GGA-PBEsol predicts that atomic S_ads on the (111) face of Cu (copper) [Fm-3m, #225] (unreconstructed, with the B step (close-packed, with a triangular microfacet), on the vicinal (332) surface with terraces 11.7 Å wide, one S per 7.6 Å of step, with S at the step, bonded to 1 Cu of the step's edge, 1 Cu of the terrace and 2 Cu of the step's foot) (remark: not checked against measurements; on a coarse k-mesh; may be a saddle) has an energy above its best site at the step of 0.42 eV.

GGA-PBEsol predicts that atomic S_ads on the (111) face of Ni (nickel) [Fm-3m, #225] (unreconstructed, with the A step (close-packed, with a square microfacet), on the vicinal (557) surface with terraces 12.0 Å wide, one S per 7.3 Å of step, with S at the step, in an fcc hollow, bonded to 1 Ni of the step's edge and 2 Ni of the terrace) (remark: not checked against measurements; on a coarse k-mesh; may be a saddle) has an energy above its best site at the step of 0.57 eV.